{"formula": "PdCuSn4", "sg": "Fmmm", "case": "neutral Sn-on-Pd antisite, 24-atom cell", "xc": "DFT-PBEsol", "remark": "doubtful", "average DOS within approximately ±0.4 eV of the Fermi level [states/eV per atom]": 0.412}